First-principles data

Formula & Case & Theory & Remark & Computed mean energy of the third-lowest majority-spin W d level in the gap (above the valence band edge) [eV] & Computed bottom of the third-lowest majority-spin W d level in the gap (above the valence band edge) [eV] & Computed top of the third-lowest majority-spin W d level in the gap (above the valence band edge) [eV] & Filling of the third-lowest majority-spin W d level in the gap [%] & Share on W of the third-lowest majority-spin W d level in the gap [%] \\
\hline
substitutionally W-doped MgZnO₂ (Pmc21, 6.25% of Zn sites, 1.3×10²¹ cm⁻³) & ordered alloy, periodic array of neutral dopants, at the undoped r2SCAN lattice, site symmetry 1, no spin-orbit coupling & HSE06 on r²SCAN geometries & not checked against measurements; another form is close in energy, and other methods may prefer it & 2.74 & 2.73 & 2.74 & 100 & 69 \\